conversion of surface-bound Zn(C2H5)2 and IrF6 into surface-bound Zn(C2H5)2F and IrF5 on Ir(111) | harmonic transition-state theory on optB88-vdW//rev-vdW-DF2 (remark: the same calculation in rev-vdW-DF2 missed its lab check on barriers; the path may rise further; only an estimate, as no saddle converged; a reactant or product has no intact minimum) | log10 of the forward rate constant in s⁻¹ (200 °C, per site at unit coverages) 7.0 | log10 of the forward rate constant in s⁻¹ (300 °C, per site at unit coverages) 8.0 | log10 of the forward rate constant in s⁻¹ (400 °C, per site at unit coverages) 8.7